Computed values

According to r2SCAN+rVV10, the (001) surface of RbTlBr4 (I41/a) has an ionization potential of 7.23 eV.

At the r2SCAN level, V2GaSn (I4/mmm) shows a calculated E_g of 0.00 eV.

According to r2SCAN, tetragonal Ba3La2Sb4 (I4/mmm, No. 139) has an average volume per atom of 44.4 Å^3/atom.

At the r2SCAN level, KTcO(AsO4) (P-1) shows a calculated density of 4.67 g/cm^3 and an energy of cohesion of 4.68 eV atom⁻¹.

At the r2SCAN+DMFT at 600 K with a fixed double counting, paramagnetic level, Y3ThFe6Rh2Ge8 (Cm) (double counting: fixed, bands: r2scan, kelvin: 600) shows an E_g (DMFT, paramagnetic) of 0.0 eV, a maximum single-axis long-lived local moment of the paramagnetic phase from DMFT of 1.38 μ_B and a max. local √⟨m_z²⟩ (DMFT) of 2.15 μ_B.

According to r2SCAN, trigonal NZnZr (P3m1, No. 156) has an average volume per atom of 15.1 Å^3/atom.

According to r2SCAN, triclinic Fe9Sn (P-1, No. 2) has a calculated density of 8.23 g/cm^3, an energy relative to competing phases of 27 meV per atom, an energy of cohesion of 4.50 eV atom⁻¹ and a density of states at the Fermi energy of 0.60 per eV per atom.

According to r2SCAN+rVV10, tetragonal Fe2Ga2Te5 (P4, No. 75) has a formation energy from the elements of -0.18 eV atom⁻¹.

According to r2SCAN+DMFT at 600 K with U = 4.4 eV, J = 0.49 eV and a fixed double counting, hexagonal Al5C5V2 (P63/mmc, No. 194) (u: 4.4, j: 0.49, double counting: fixed, bands: r2scan, kelvin: 600) has a smaller of the magnetic-ion shares of the valence and conduction band edge states in DMFT, taken as 0 when no gap exists or a wide band sets it of 0.00 %.

At the r2SCAN level, Li2SrCr2Se5 (P2/c) shows an average volume per atom of 21.3 Å^3/atom.

According to r2SCAN+rVV10, monoclinic Ga2N2O8Sn2 (P21, No. 4) has a formation energy from the elements of -1.54 eV atom⁻¹.

According to r2SCAN, orthorhombic CNi2 (Pbcn, No. 60) has a magnetic moment per atom of 0.00 μ_B/atom.

At the r2SCAN+U level, monoclinic Fe3O14P4Zn (P21/c, No. 14) shows a calculated density of 4.05 g/cm^3 and an energy relative to competing phases of 50 meV per atom.

At the r2SCAN level, Zn10W3O16 (P3) (no spin) shows a calculated density of 6.69 g/cm^3, an energy of cohesion of 4.49 eV atom⁻¹ and a density of states at the Fermi energy of 0.258 per eV per atom.

According to r2SCAN+U, orthorhombic Ca3CuFe2O7 (Pmc21, No. 26) has a maximum on-site magnetic moment of 3.72 μ_B, a magnetic polarization J of 0.00 T and an energy advantage of parallel spin alignment over the best alternative arrangement of -288 meV per magnetic atom.

As measured, BMn2 (tetragonal, I4/mcm) has a formation enthalpy of -91.6 kJ/mol, or -0.316 eV/atom (298 K). At the r2SCAN level, orthorhombic BMn2 (Fddd, No. 70) shows a formation energy from the elements of -0.28 eV atom⁻¹.